Simulation summary

β-Ge3N4 was studied in r²SCAN+D3(BJ), where its relative permittivity εr (electronic contribution, averaged over directions) equals 4.806. Within PBEsol, rock-salt PbTe in Fm-3m (+1% biaxial strain in the (001) plane, other dimensions held) (remark: doubtful) is found to have a relative permittivity εr (electronic contribution, averaged over directions) of 29.30 and a static refractive index n(0) averaged over directions of 5.413. Experiment gives unstrained PbTe (Fm-3m) an electronic permittivity of 31.8. Experiment gives unstrained PbTe (rock-salt, Fm-3m) a refractive index of 5.65 (near infrared). Mg2CdZnO4 in No. 156 was studied in PBE (remark: doubtful), where its relative permittivity εr (electronic contribution, averaged over directions) equals 4.358 and its static refractive index n(0) averaged over directions equals 2.088. ZrPtS4 in No. 10 was studied in PBE+D3(BJ) (remark: doubtful), where its relative permittivity εr (electronic contribution, averaged over directions) equals 13.88 and its static refractive index n(0) averaged over directions equals 3.725. Within PBEsol, Cd3BeSe3Te in No. 156 (remark: doubtful) is found to have a relative permittivity εr (electronic contribution, averaged over directions) of 7.767 and a static refractive index n(0) averaged over directions of 2.787. NaGe2N3 in No. 36 (-2.25% axial strain in the [010] direction) was studied in RPBE, where its relative permittivity εr (electronic contribution, averaged over directions) equals 5.019 and its static refractive index n(0) averaged over directions equals 2.240. Within r²SCAN+D3(BJ)-ATM, NaH in No. 225 is found to have a relative permittivity εr (electronic contribution, averaged over directions) of 2.893, a static refractive index n(0) averaged over directions of 1.701 and an optical anisotropy Δn (ne − no) of 0.000. As measured, it has a refractive index of 1.47 (at 589 nm, 298 K). LiGaAsCl in No. 24 (pressure: 1.5 GPa) was studied in PBE (remark: doubtful), where its relative permittivity εr (electronic contribution, averaged over directions) equals 6.411. Ca3AsI3 in No. 221 was studied in PBEsol (remark: doubtful), where its relative permittivity εr (electronic contribution, averaged over directions) equals 6.287 and its static refractive index n(0) averaged over directions equals 2.507. Within PBE+D3, zincblende AlAs is found to have a relative permittivity εr (electronic contribution, averaged over directions) of 9.470, a static refractive index n(0) averaged over directions of 3.077 and an optical anisotropy Δn (ne − no) of 0.000. In the lab, AlAs (F-43m) shows an electronic permittivity of 8.16 (zincblende) and a refractive index of 3.2 (sphalerite, at 540 nm). Sc3In2N5 in Immm was studied in PBEsol (remark: doubtful), where its relative permittivity εr (electronic contribution, averaged over directions) equals 9.505. Within PBEsol, Hf2Si3C5 in No. 156 ((11-20) plane strained biaxially by +1%) (remark: doubtful) is found to have a relative permittivity εr (electronic contribution, averaged over directions) of 11.01 and a static refractive index n(0) averaged over directions of 3.318. InGaP2 in No. 31 (-2.25% equibiaxial strain in (001), other strain components zero) was studied in PBE (remark: doubtful), where its relative permittivity εr (electronic contribution, averaged over directions) equals 10.71 and its static refractive index n(0) averaged over directions equals 3.272. Within PBEsol, RbF in No. 216 is found to have a relative permittivity εr (electronic contribution, averaged over directions) of 1.842, a static refractive index n(0) averaged over directions of 1.357 and an optical anisotropy Δn (ne − no) of 0.000. Experimentally, RbF (Fm-3m) has an electronic permittivity of 1.93 and a refractive index of 1.389 (extrapolated to infinite wavelength). Within LDA, rorisite (CaFCl) in P4/nmm is found to have a relative permittivity εr (electronic contribution, averaged over directions) of 3.181, a static refractive index n(0) averaged over directions of 1.783 and an optical anisotropy Δn (ne − no) of -0.032. Measurements on it find a refractive index of 1.668 (rorisite, at 589 nm, in the basal plane). Within PBEsol, ZrSn2N4 in No. 160 (remark: doubtful) is found to have a relative permittivity εr (electronic contribution, averaged over directions) of 8.555 and a static refractive index n(0) averaged over directions of 2.925. Within PBE+D3(BJ), HfS3 in No. 11 (+4.5% equibiaxial strain in (001), other strain components zero) (remark: doubtful) is found to have a relative permittivity εr (electronic contribution, averaged over directions) of 6.905 and a static refractive index n(0) averaged over directions of 2.628. Li3SbO4 in No. 139 ((001) plane strained biaxially by +1.6%) was studied in r²SCAN, where its relative permittivity εr (electronic contribution, averaged over directions) equals 3.862, its static refractive index n(0) averaged over directions equals 1.965 and its optical anisotropy Δn (ne − no) equals -0.054. GaHF2 in No. 123 was studied in PBE, where its relative permittivity εr (electronic contribution, averaged over directions) equals 3.006. AlInN2 in No. 156 was studied in PBEsol (remark: doubtful), where its relative permittivity εr (electronic contribution, averaged over directions) equals 6.359 and its static refractive index n(0) averaged over directions equals 2.522. CsCaI2Br in No. 47 ((001) plane strained biaxially by -2%) was studied in PBEsol, where its relative permittivity εr (electronic contribution, averaged over directions) equals 3.603. Within PBE, cinnabar HgTe (remark: doubtful) is found to have a relative permittivity εr (electronic contribution, averaged over directions) of 14.64 and a static refractive index n(0) averaged over directions of 3.826. Measurements on HgTe (F-43m) find an electronic permittivity of 15.2 (300 K) and a refractive index of 3.7. elpasolite Cs2NaYCl6 (at the lattice parameters of Cs2NaLaCl6) was studied in PBEsol, where its relative permittivity εr (electronic contribution, averaged over directions) equals 2.727, its static refractive index n(0) averaged over directions equals 1.651 and its optical anisotropy Δn (ne − no) equals 0.000. B1 LiCl ((001) plane strained biaxially by +2%) was studied in LDA, where its relative permittivity εr (electronic contribution, averaged over directions) equals 3.063, its static refractive index n(0) averaged over directions equals 1.750 and its optical anisotropy Δn (ne − no) equals -0.007. In the lab, unstrained LiCl (Fm-3m) shows an electronic permittivity of 2.78. In the lab, unstrained LiCl (rocksalt, Fm-3m) shows a refractive index of 1.66 (single crystal).